Crystal & Symmetry & Case & Method & Remark & Result \\
\hline
orthorhombic Fe1 O8 Sb1 Sr4 & Cmmm & - & r²SCAN+U & - & calculated least direct gap 2.58 eV; calculated band gap with spin-orbit coupling 2.52 eV \\
orthorhombic ruthenium diboride & Pmmn & evaluated at temperature T = 300 K & r²SCAN & metallic, and in good metals electrons carry most of the heat; the lattice part leaves out scattering by electrons, so may be too high & electronic thermal conductivity by Wiedemann Franz at 300 K 26 W/(m K); lattice thermal conductivity 42 W/(m K); isotopically pure lattice thermal conductivity 53 W/(m K); lattice thermal conductivity in 100 nm grains 23 W/(m K); lattice thermal diffusivity 14 mm²/s; isochoric heat capacity 3.01 MJ/(m³ K); heat capacity weighted anharmonic linewidth percent of frequency 0.39 \\
monoclinic Mg2 O3 Zn1 & Cc & - & r²SCAN & - & mean phonon frequency (Mg) 363 cm-1; mean phonon frequency (Zn) 185 cm-1; mean phonon frequency (O) 452 cm-1 \\
Ti(AsO4)F & C2/c & electrons & r²SCAN+SOC & - & Seebeck coefficient at 600 K (doping 1e+18 per cm³) -780 μV/K; Seebeck coefficient at 600 K (doping 1e+19 per cm³) -582 μV/K; Seebeck coefficient at 600 K (doping 1e+20 per cm³) -384 μV/K; Seebeck coefficient at 600 K (doping 1e+21 per cm³) -192 μV/K \\
tetragonal Se4 Si1 Zn2 & I$\bar{4}$2m & - & r²SCAN & - & elastic constant (C11) 66.4 GPa; elastic constant (C12) 22.2 GPa; elastic constant (C13) 37.3 GPa; elastic constant (C33) 63.9 GPa; elastic constant (C44) 38.3 GPa; elastic constant (C66) 27.1 GPa \\
GeSi2As3 & C2/m & - & r²SCAN+rVV10 & - & formation energy -0.10 eV/atom \\
chalcopyrite silver gallium selenide & - & evaluated at temperature T = 300 K & r²SCAN & - & median free path (heat carriers) 8.7 nm; median speed (heat carriers) 1.4 km/s; median lifetime (heat carriers) 5.4 ps \\
CrOSe & C2/m & at 600 K & r²SCAN & - & median free path (heat carriers) 44 nm; median speed (heat carriers) 3.0 km/s; median lifetime (heat carriers) 15 ps \\